Computed values

compound & system & theory & remark & energy measured from the midpoint of the two neighbouring charge states' energies (never thermodynamically stable if positive) [eV] \\
\hline
amorphous InGaZnO4 & O vacancy (charge +1; the missing O was bonded to 3 In and 1 Zn; nearest metals Zn at 1.8 Å, In at 2.2 Å, In at 2.4 Å, In at 2.5 Å and Zn at 3.0 Å) & HSE & not checked against measurements; a learned potential made the glass & 1.18 \\
In-Ga-Zn oxide (amorphous, 1:3:2 metal atomic ratio) & O vacancy (charge +1; the missing O was bonded to 3 Ga; nearest metals Ga at 1.7 Å, Ga at 1.8 Å, Ga at 1.9 Å, Zn at 3.5 Å and Zn at 3.5 Å) & HSE & not checked against measurements; a learned potential made the glass & 1.51 \\
In-Ga-Zn oxide (amorphous, 2:3:1 metal atomic ratio) & O vacancy (charge +1; the missing O was bonded to 2 Ga and 1 Zn; nearest metals Ga at 1.8 Å, Ga at 1.8 Å, Zn at 2.7 Å, Ga at 3.5 Å and Zn at 3.5 Å) & HSE & not checked against measurements; a learned potential made the glass & 1.65 \\
a-Ga-Zn-O (cation ratio Ga:Zn = 1:2) & O vacancy (charge +1; the missing O was bonded to 1 Ga and 3 Zn; nearest metals Ga at 1.7 Å, Zn at 1.8 Å, Zn at 2.6 Å, Zn at 2.6 Å and Zn at 3.5 Å) & HSE & not checked against measurements; a learned potential made the glass & 0.67 \\